We ran r2SCAN+rVV10 on monoclinic MnSbSe$_2$ [P2$_1$/m, monoclinic] and found that its mean net atomic charge of Mn from Bader analysis is 1.16 e, its mean net atomic charge of Sb from Bader analysis is 0.37 e and its mean net atomic charge of Se from Bader analysis is -0.76 e. We ran r2SCAN+rVV10 on orthorhombic Sr$_2$CaP$_4$ [Fdd2, orthorhombic] and found that its mean net atomic charge of Sr from Bader analysis is 1.42 e, its mean net atomic charge of Ca from Bader analysis is 1.44 e and its mean net atomic charge of P from Bader analysis is -1.07 e. When Ac2H2TeSe [P-3m1] is calculated with DFT (r2SCAN), the mean net atomic charge of Ac from Bader analysis is 1.97 e, the mean net atomic charge of H from Bader analysis is -0.68 e, the mean net atomic charge of Te from Bader analysis is -1.25 e and the mean net atomic charge of Se from Bader analysis is -1.34 e. We ran r2SCAN+rVV10 on triclinic Hg$_2$CdF$_8$ [P-1, triclinic] and found that its mean net atomic charge of Hg from Bader analysis is 1.64 e, its mean net atomic charge of Cd from Bader analysis is 1.57 e and its mean net atomic charge of F from Bader analysis is -0.61 e. We ran DFT (r2SCAN) on orthorhombic NbRuGe [Ima2, orthorhombic] and found that its mean net atomic charge of Nb from Bader analysis is 1.22 e, its mean net atomic charge of Ru from Bader analysis is -0.65 e and its mean net atomic charge of Ge from Bader analysis is -0.57 e. We ran DFT (r2SCAN) on orthorhombic Ba$_3$Ag$_2$Sn$_9$ [Immm, orthorhombic] and found that its mean net atomic charge of Ba from Bader analysis is 1.23 e, its mean net atomic charge of Ag from Bader analysis is -0.28 e and its mean net atomic charge of Sn from Bader analysis is -0.35 e. We ran r2SCAN+rVV10 on monoclinic Ba$_2$SnBiP [P2$_1$/m, monoclinic] and found that its mean net atomic charge of Ba from Bader analysis is 1.31 e, its mean net atomic charge of Sn from Bader analysis is -0.08 e, its mean net atomic charge of Bi from Bader analysis is -0.99 e and its mean net atomic charge of P from Bader analysis is -1.56 e. We ran DFT (r2SCAN) on orthorhombic YGa$_2$ [Imma, orthorhombic] and found that its mean net atomic charge of Y from Bader analysis is 1.52 e and its mean net atomic charge of Ga from Bader analysis is -0.76 e. We ran DFT (r2SCAN) on orthorhombic La$_2$AlSn [Amm2, orthorhombic] and found that its mean net atomic charge of La from Bader analysis is 1.26 e, its mean net atomic charge of Al from Bader analysis is -0.63 e and its mean net atomic charge of Sn from Bader analysis is -1.90 e. When tetragonal Fe$_2$NiSi [I4/mmm, tetragonal] is calculated with DFT (r2SCAN), the mean net atomic charge of Fe from Bader analysis is 0.23 e, the mean net atomic charge of Ni from Bader analysis is -0.43 e and the mean net atomic charge of Si from Bader analysis is -0.02 e. When BaLa2Ta2N6 [I4/mmm] is calculated with DFT (r2SCAN), the mean net atomic charge of Ba from Bader analysis is 1.44 e, the mean net atomic charge of La from Bader analysis is 1.91 e, the mean net atomic charge of Ta from Bader analysis is 2.41 e and the mean net atomic charge of N from Bader analysis is -1.68 e. We ran DFT (r2SCAN) on monoclinic Sr$_3$Ag$_4$Sn$_7$ [C2/m, monoclinic] and found that its mean net atomic charge of Sr from Bader analysis is 1.39 e, its mean net atomic charge of Ag from Bader analysis is -0.52 e and its mean net atomic charge of Sn from Bader analysis is -0.30 e. We ran r2SCAN+U on monoclinic CuMgMn$_3$O$_8$ [Cm, monoclinic] and found that its mean net atomic charge of Cu from Bader analysis is 1.22 e, its mean net atomic charge of Mg from Bader analysis is 1.76 e, its mean net atomic charge of Mn from Bader analysis is 1.99 e and its mean net atomic charge of O from Bader analysis is -1.12 e. We ran DFT (r2SCAN) on triclinic Pb$_2$SiO$_4$ [P-1, triclinic] and found that its mean net atomic charge of Pb from Bader analysis is 1.35 e, its mean net atomic charge of Si from Bader analysis is 3.32 e and its mean net atomic charge of O from Bader analysis is -1.50 e. We ran DFT (r2SCAN) on monoclinic SrCaMgSi$_2$O$_7$ [P2$_1$, monoclinic] and found that its mean net atomic charge of Sr from Bader analysis is 1.67 e, its mean net atomic charge of Ca from Bader analysis is 1.66 e, its mean net atomic charge of Mg from Bader analysis is 1.75 e, its mean net atomic charge of Si from Bader analysis is 3.30 e and its mean net atomic charge of O from Bader analysis is -1.67 e. We ran r2SCAN+rVV10 on Li2SrZrCl8 [P-1] and found that its mean net atomic charge of Li from Bader analysis is 0.90 e, its mean net atomic charge of Sr from Bader analysis is 1.65 e, its mean net atomic charge of Zr from Bader analysis is 2.46 e and its mean net atomic charge of Cl from Bader analysis is -0.74 e. We ran DFT (r2SCAN) on orthorhombic Pb$_4$MgTiNb$_2$O$_{12}$ [Pmm2, orthorhombic] and found that its mean net atomic charge of Pb from Bader analysis is 1.42 e, its mean net atomic charge of Mg from Bader analysis is 1.77 e, its mean net atomic charge of Ti from Bader analysis is 2.32 e, its mean net atomic charge of Nb from Bader analysis is 2.82 e and its mean net atomic charge of O from Bader analysis is -1.28 e. We ran DFT (r2SCAN) on triclinic Ag$_2$Te$_4$O$_{11}$ [P-1, triclinic] and found that its mean net atomic charge of Ag from Bader analysis is 0.74 e, its mean net atomic charge of Te from Bader analysis is 2.97 e and its mean net atomic charge of O from Bader analysis is -1.21 e. When orthorhombic SrAl$_3$CmO$_7$ [Cmm2, orthorhombic] is calculated with DFT (r2SCAN), the mean net atomic charge of Sr from Bader analysis is 1.65 e, the mean net atomic charge of Al from Bader analysis is 2.55 e, the mean net Bader charge per curium atom is 2.19 e and the mean net atomic charge of O from Bader analysis is -1.64 e. We ran DFT (r2SCAN) on hexagonal KEuO$_2$ [P6$_3$/mmc, hexagonal] and found that its mean net atomic charge of K from Bader analysis is 0.81 e, its mean net atomic charge of Eu from Bader analysis is 1.97 e and its mean net atomic charge of O from Bader analysis is -1.39 e. When rhombohedral MgCrV$_3$S$_8$ [R3m, rhombohedral] is calculated with DFT (r2SCAN), the mean net atomic charge of Mg from Bader analysis is 1.67 e, the mean net atomic charge of Cr from Bader analysis is 1.40 e, the mean net atomic charge of V from Bader analysis is 1.59 e and the mean net atomic charge of S from Bader analysis is -0.98 e. When η8-Cu$_5$Sn$_4$ is calculated with DFT (r2SCAN), the mean net atomic charge of Cu from Bader analysis is -0.18 e and the mean net atomic charge of Sn from Bader analysis is 0.23 e. We ran DFT (r2SCAN) on orthorhombic AgSCN [Pnnm] and found that its mean net atomic charge of Ag from Bader analysis is 0.58 e, its mean net atomic charge of C from Bader analysis is 0.60 e, its mean net atomic charge of N from Bader analysis is -1.36 e and its mean net atomic charge of S from Bader analysis is 0.18 e. When Mn6CoIr [Amm2] is calculated with DFT (r2SCAN), the mean net atomic charge of Mn from Bader analysis is 0.35 e, the mean net atomic charge of Co from Bader analysis is -0.48 e and the mean net atomic charge of Ir from Bader analysis is -1.64 e.